Calculated properties

matlockite (PbClF) (P4/nmm)
functional: r²SCAN
F-site V_zz: 0.26 ×10²¹ V/m²
electric field gradient asymmetry η at the fluorine nucleus: 0.00